DFT results

Q: What does DFT-PBEsol give for Cd4SnGe3As8 (I-4m2)?
A: The formation energy is 0.00 eV/atom.

Q: What does DFT-PBEsol give for the (10-10) surface of NiRhF6 (R-3) (4.3 Å slab)?
A: The surface energy is 0.69 J/m2.

Q: What does DFT-HSE06 give for a Se atom occupying a P lattice site (Se(P)) in RbCd4P2As (R-3m) (25% Se substitution)?
A: The calculated gap between filled and empty levels is 0.000 eV.

Task: estimate the PET-OMAD-S (machine-learned potential) result for ZnSnBiSb (Cc).
Answer: volume 32.3 Å³/atom

Q: What does DFT-r2SCAN give for the (11-20) surface of lithium azide (LiN3) (R-3m) (6.5 Å slab)?
A: The surface energy is 0.19 J/m2.

Task: estimate the PET-OMAD-S (machine-learned potential) result for the (11-20) surface of In2GeSTe2 (P3m1) (8.3 Å slab).
Answer: surface energy 0.25 J/m2

Q: What does DFT-r2SCAN give for a S atom occupying a P lattice site (S(P)) in SrPdP (P6_3/mmc) (1 in every 8 substituted) (remark: doubtful)?
A: The substitution energy is -0.96 eV.

Task: estimate the PET-OMat-S (machine-learned potential) result for Nb2Co7 (C2/m) (remark: doubtful).
Answer: formation energy -0.11 eV/atom

Task: estimate the PBEsol+D3(BJ) result for Be substituting for Mg in antifluorite Mg2Ge (Fm-3m) (1 in 32).
Answer: substitution energy 1.54 eV

Q: What does DFT-PBEsol give for Li2SnS3 (Cmc2_1)?
A: The density is 2.894 g/cm³, the mean distance to the nearest neighbour is 2.385 Å, the lattice constant a is 12.01 Å, the lattice constant b is 6.871 Å, the lattice constant c is 6.363 Å and the mean distance from S to its 4 nearest neighbours is 2.424 Å.
Experimentally, Li2SnS3 (monoclinic, C2/c) has a density of 3.507 g/cm³ (X-ray density).

Q: What does PBEsol+SOC give for a P atom occupying an O lattice site (P(O)) (1-fold site) in RbInW2O8 (P-3m1) (12.5% P substitution)?
A: The net spin moment of the cell is 1 μB, the largest spin moment on one atom is 0.323 μB and the largest orbital moment on one atom, in size is 0.096 μB.

Q: What does DFT-PBEsol give for a neutral missing Ru atom (v(Ru)) (next to 8 Ru and 4 Ta) in Ta2Ru5Co (P4/mmm) (32-atom host supercell, chemical potentials taken from the elemental phases)?
A: The formation energy is 2.63 eV.

Q: What does DFT-r2SCAN give for Cd2SSe (Pmmn)?
A: The lattice constant a is 3.933 Å, the lattice constant b is 5.578 Å, the lattice constant c is 7.882 Å, the density is 6.450 g/cm³, the mean distance to the nearest neighbour is 2.742 Å and the shortest distance between two atoms is 2.716 Å.

Q: What does DFT-HSE06 give for a neutral missing Mg atom (v(Mg)) (site 3 of 3) in Mg3ZrIr4 (P4/mmm) (32-atom supercell)?
A: The density of states within about 0.4 eV of the Fermi level is 0.328 states/eV per atom.

Task: estimate the r2SCAN+rVV10 result for the (10-10) surface of ScZn2 (P63/mmc) (13.5 Å film).
Answer: surface energy 1.56 J/m2

Q: What does DFT-HSE06 give for a (100) film of BaMnFeP2 (about 8 Å thick, with V for the outermost Mn)?
A: The calculated band gap is 0.00 eV.